Simulation summary

[PBE] Sc₂S₂Se (I-4m2), (100) facet, d_slab = 7.5 Å: electron affinity = 5.30 eV